DFT results

individual ruthenium adatom on a two-monolayer pseudomorphic cobalt film on Cu(111) | transition-state theory on r2SCAN+rVV10 with PBEsol's prefactor (remark: not checked against measurements; the added element's arrangement is assumed; only a scale, as the barrier is under 3 kT) | adatom hop rate per path along the easy diffusion direction at 25 °C 3.6e+11 s⁻¹ | adatom hop rate per path along the easy diffusion direction at 100 °C 5.2e+11 s⁻¹ | adatom hop rate per path along the easy diffusion direction at 250 °C 8e+11 s⁻¹ | adatom hop rate per path along the easy diffusion direction at 400 °C 1e+12 s⁻¹